Calculated properties

ZrVCo in #74
functional: MS1
formation energy: -0.2 eV/atom

NbPt3 in #221
functional: DFT-HSE06
formation energy: -0.6 eV/atom

ordered HgS0.25Te0.75 in #156
functional: r2SCAN+D3(BJ)
formation energy: -0.2 eV/atom

Sn3SeS in #63
functional: DFT-r2SCAN
formation energy: -0.1 eV/atom

BAl3N2As2 in #156
functional: RPA@r2SCAN
formation energy: 0.0 eV/atom

In3GaTe4 in R3m
functional: HSE06+D3(BJ)
formation energy: -0.4 eV/atom

Li2AuAs in #194
functional: DFT (LDA)
formation energy: -0.6 eV/atom

PtCuSbS2 in #36
functional: DFT-r2SCAN
remark: doubtful: it includes the strain energy of another functional's geometry
formation energy: -0.5 eV/atom

ScYPtGa in #38
functional: WC
formation energy: -0.9 eV/atom

CdSnSiO5 in #15
functional: optB88-vdW
formation energy: -2.2 eV/atom

TaCu2Al in #123
functional: DFT (LDA)
formation energy: 0.0 eV/atom

marcasite-type osmium diphosphide in #58
functional: DFT-PBEsol
formation energy: -0.6 eV/atom
observed: formation enthalpy -31.5 kcal/mol (298 K)

AgAuSn4Bi6 in P1
functional: DFT-HSE06
formation energy: 0.1 eV/atom

BeTe in F-43m
functional: RPA@r2SCAN
formation energy: -0.6 eV/atom

Ni2Cu3Al3 in #189
functional: SevenNet-l3i5 (machine-learned potential)
formation energy: -0.4 eV/atom

Ca2MgO3 in #164
functional: MACE-MPA-0 (machine-learned potential)
formation energy: -2.9 eV/atom

ZrW2N3 in #155
functional: optB88-vdW
remark: doubtful: it includes the strain energy of another functional's geometry
formation energy: -0.9 eV/atom

RhGaS in #31
functional: GAM
formation energy: -0.3 eV/atom

Ti4Pt4Sn3Si in P-43m
functional: DFT-PBEsol
formation energy: -0.9 eV/atom

Ba2CrSbO6 in #225
functional: DFT-PBEsol
formation energy: -2.3 eV/atom

Ag3AuS2 in R32
functional: DFT-r2SCAN
formation energy: -0.1 eV/atom

Cs2K2OIBr in #107
functional: MACE-MPA-0 (machine-learned potential)
formation energy: -1.5 eV/atom

TiNi2Si2 in #139
functional: DFT-r2SCAN
formation energy: -0.6 eV/atom

MoNbAl6 in #65
functional: DFT-r2SCAN
formation energy: -0.4 eV/atom